Simulation summary

When Sn substituting for Cr (site 1 of 2) in CaCr2HfO6 (R3) (1 in 8) is calculated with DFT-r2SCAN, the lattice constant a is 5.323 Å, the lattice constant c is 13.91 Å, the mean distance from the doped site to its 6 nearest neighbours is 2.065 Å and the change in volume per atom is 3.164 %.

When Al1 O3 Y1 (Pnma) is measured, the formation enthalpy is -1813.4 kJ/mol (perovskite, 298 K). When orthorhombic Al1 O3 Y1 (Pnma) is calculated with BEEF-vdW (remark: doubtful: it includes the strain energy of another functional's geometry), the formation energy is -3.40 eV/atom.

We ran SevenNet-l3i5 (machine-learned potential) on the (11-20) surface of KRhF6 (R-3m) (7.5 Å film) and found that its surface energy is 0.08 J/m2.

When Ir on the Co site in tetragonal Co1 Ga5 U1 (P4/mmm) (1/4 substitution) is calculated with r2SCAN+rVV10, the density of states within about 0.4 eV of the Fermi level is 0.734 states/eV per atom.

We ran optPBE-vdW on Nb substituting for Hf in Hf2Zr7 (P-62m) (1 in 6) and found that its substitution energy is 0.36 eV.

We ran DFT-r2SCAN on monoclinic Sb2 Ti8 Zn1(001) (C2/m) (d_slab = 6.4 Å) and found that its mean distance to the nearest neighbour is 2.777 Å, its distance between the film's outermost nuclei is 5.293 Å and its shortest distance between two atoms is 2.715 Å.

When hexagonal La1 Rh1 Sn1(10-10) (P-62m) (d_slab = 19.3 Å) is calculated with DFT-HSE06, the density of states within about 0.2 eV of the Fermi level is 0.547 states/eV per atom.

When N on the O site (5-fold site) in cubic Ca6 O8 Ti1 (Fm-3m) (N doping level: 12.5%) is calculated with DFT-PBEsol, the net spin moment of the cell is 1 μB.